niobium tungsten molybdenum carbide (Nb2W2MoC5) (#156) by rSCAN → volume 10.8 Å³/atom
scandium hafnium niobium germanide (Sc2HfNbGe2) (#115), cell parameters taken from Sc2TiNbGe2 by MACE-MPA-0 (machine-learned potential) → lowest zone-center optical phonon frequency (negative if imaginary) 106.7 cm-1
Mn-Ni compound MnNi7 (#225) by MEAM (force field) → G_Hill 81.37 GPa, Young's modulus E in the Hill approximation 212.5 GPa, elastic modulus C11 250.2 GPa, elastic modulus C12 148.2 GPa, elastic modulus C44 111.3 GPa, νH 0.306
Cu2BiAlOSe3 (#1) by DFT (LDA) → volume 19.6 Å³/atom
Ta-Ni-Cu compound TaNi2Cu (#47), cell parameters taken from TaPt2Cu by DFT-PBEsol → lowest zone-center optical phonon frequency (negative if imaginary) 65.01 cm-1
cadmium mercury zinc selenide (Cd3HgZn2Se6) (#156) by Stillinger-Weber (force field) → lowest zone-center optical phonon frequency (negative if imaginary) 27.27 cm-1
Ba-La-Au-Sn compound BaLaAu2Sn2 (#164), uniaxial strain ∥ [0001]: +1.5% by DFT-PBEsol → lowest zone-center optical phonon frequency (negative if imaginary) -25.36 cm-1
GdScCu2O2Te2 (#99) by AM05+U → maximum site-projected spin moment 6.869 μ_B
lanthanum gallium iron oxide (La2GaFeO6) (#148) by optB88-vdW+SOC (remark: not the ground state) → maximum site-projected spin moment 3.932 μ_B, maximum magnitude of the site-projected orbital moment 0.021 μ_B
Mn2NiPt9 (P-3m1), +1.6% biaxial strain in the (0001) plane by hybrid DFT (HSE06) (remark: doubtful) → volume 15.1 Å³/atom
AlBP2 (#156) by PET-OMat-S (machine-learned potential) (remark: without LO-TO splitting) → highest phonon wavenumber at q = 0 (without LO–TO splitting) 717 cm-1
Re2SSeTe2 (P3m1) by HSE06+D3(BJ) → formation energy from the elements -0.04 eV atom⁻¹
ordered Ca3Si0.5Ge0.5O (#44), at p = 2 GPa by hybrid DFT (HSE06) → length of lattice vector a 6.590 Å, lattice parameter b 9.321 Å, cell length c 6.610 Å, D_calc 3.052 g/cm³, average nearest-neighbor distance ⟨dNN⟩ 2.489 Å, ⟨d⟩ from the Ca site to its 2 NNs 2.339 Å
Nb2GaC MAX phase (#194), +2.4% (10-10) biaxial strain by GAM → D(E) averaged from about 0.2 eV below to about 0.2 eV above EF 0.417 states/eV per atom, energy difference ΔE with respect to the unstrained lattice 16.97 meV per atom, avg. in-plane stress (+ = tension) 7.908 GPa
In4AsBi3 (#215), cell parameters taken from Ga4AsBi3 by hybrid DFT (HSE06) (remark: without LO-TO splitting) → highest phonon wavenumber at q = 0 (without LO–TO splitting) 250 cm-1
ordered Hg0.2Cd0.8Se0.4Te0.6 (#160) by DFT-PBEsol → formation energy from the elements -0.38 eV atom⁻¹
SrCuO2 (P4/mmm), on the lattice of CaCuO2 by r2SCAN+D3(BJ) → magnetic moment per atom 0.00 μ_B/atom
ordered CuGa0.5Al0.5O2 (#164) by DFT (r2SCAN) (remark: without LO-TO splitting) → highest phonon wavenumber at q = 0 (without LO–TO splitting) 794 cm-1
In2AlGaN3Sb (#8), cell parameters taken from In2AlGaN3As by DFT-PBEsol → lowest zone-center optical phonon frequency (negative if imaginary) 29.58 cm-1
SnSi4Ge2C (#8) by GFN1-xTB (tight binding) → lowest zone-center optical phonon frequency (negative if imaginary) -43.79 cm-1
Zr2InN MAX phase, +1.5% (0001) biaxial strain by DFT (r2SCAN) → lowest zone-center optical phonon frequency (negative if imaginary) 66.22 cm-1
Cu2Te2S (#12) by vdW-DF-cx → D(E) averaged from about 0.2 eV below to about 0.2 eV above EF 0.470 states/eV per atom
TiAl3-type NbGa3, uniaxial strain ∥ [001]: -0.8% by HSEsol (remark: without LO-TO splitting) → highest phonon wavenumber at q = 0 (without LO–TO splitting) 257 cm-1
Mg-Ni-Cu compound Mg2NiCu (#123) by hybrid DFT (HSE06) (remark: doubtful: it includes the strain energy of another functional's geometry) → formation energy from the elements -0.12 eV atom⁻¹